{"formula": "4H-silicon carbide", "case": "Mg incorporated on the Si sublattice (Mg_Si), 4H polytype, charge 0, spin 1, on the quasi-cubic site of Si, about Cs symmetry, nucleus: C with 4 Si at 1.88 to 1.90 Å, 5.47 Å from the atom with the most spin, mean of 2 alike", "xc": "DD-PBE0 on HSE06 geometries", "isotropic ¹³C hyperfine coupling a [MHz]": 3.83, "axial ¹³C hyperfine coupling b (A∥ = a + 2b) [MHz]": 4.55, "net spin on the atom (in its Voronoi cell) [electrons]": 0.081}